Calculated properties

* cubic TiMn2Sb in Fm-3m: DFT-PBEsol DOS near EF (about ±0.4 eV) 0.827 states/eV per atom, spin polarisation near the Fermi level -48.65 %, max. atomic spin moment ms 0.604 μB
* trigonal Y3NiIn2Ga3 in P31m, Zn-on-Ga substitution (Zn_{Ga}), sublattice concentration 1/9: HISS DOS near EF (about ±0.4 eV) 0.264 states/eV per atom
* monoclinic LiLa2ReO6 in P21/c, neutral Li-on-La antisite defect (Li_{La}), 40-atom cell, chemical potentials of the pure elements: MACE-MPA-0 (machine-learned potential) E_f 3.45 eV
* monoclinic LiH3O2 in C2/m, neutral missing H atom (V_{H}) (site 2 of 2), 48-atom cell, chemical potentials of the pure elements: TM (remark: doubtful: it includes the strain energy of another functional's geometry) E_f 2.71 eV
* orthorhombic Pb3O4 in Pbam, Nb-on-Pb substitution (Nb_{Pb}) (site 1 of 2), sublattice concentration 1/12: DFT-PBEsol (remark: doubtful) net spin magnetic moment per cell 0.500 μB, max. atomic spin moment ms 0.102 μB
* tetragonal V8Ni in I4/mmm: MEAM (force field) elastic tensor component C44 68.12 GPa, Voigt-Reuss-Hill Poisson ratio ν_VRH 0.333, polycrystalline longitudinal elastic wave velocity vl 6.278 km/s, transverse elastic wave velocity in the polycrystal 3.139 km/s, elastic Debye temperature θD 442.7 K
* rhombohedral B5PAs3Sb(11-20) surface in R3m, 5.1 Å thick film: DFT-r2SCAN (remark: doubtful) work function 5.50 eV
* monoclinic Sr3Au2Sn2(001) surface in C2/m, 22.7 Å thick film: r2SCAN+D3(BJ)-ATM work function 3.34 eV
* rhombohedral Ca4Zr3TaN8 in R-3m: DFT-PBEsol DOS near EF (about ±0.4 eV) 0.128 states/eV per atom
* trigonal TiSnSe4 in P-3m1, Sb-on-Sn substitution (Sb_{Sn}), sublattice concentration 1/6: rVV10 DOS near EF (about ±0.4 eV) 0.405 states/eV per atom
* monoclinic La2Au7Al3 in P2/m, Pb-on-Al substitution (Pb_{Al}) (next to 2 Al and 6 Au), sublattice concentration 1/6: r2SCAN+SOC DOS near EF (about ±0.4 eV) 0.409 states/eV per atom
* cubic Ca3SnSe4 in Pm-3m: DFT-HSE06 V/N 26.6 Å³ per atom
* orthorhombic ordered In0.4Ga0.6As0.2Sb0.8 in Imm2, neutral missing In atom (V_{In}) (next to 2 As and 2 Sb), 30-atom cell, chemical potentials of the pure elements: r2SCAN+D3(BJ) E_f 2.80 eV
* hexagonal NbMnAs(10-10) surface in P-62m, 16.7 Å thick film: DFT-PBEsol (remark: not the ground state; doubtful) magnetization M 0.43 μ_B/atom
* hexagonal Mo5Ge3C in P63/mcm, W-on-Mo substitution (W_{Mo}) (8-fold site), sublattice concentration 1/20: DFT-HSE06 energy of substitution 0.65 eV
* monoclinic HfNb2Sn(010) surface in P21/m, 3.6 Å thick film: DFT-r2SCAN work function 3.63 eV